{"compound": "hexagonal MgSe2", "space_group": "P63/mmc", "system": "P(Se) center, 1 in 16", "method": "r²SCAN", "N(E) within ~0.4 eV of E_F [states/eV per atom]": 0.211}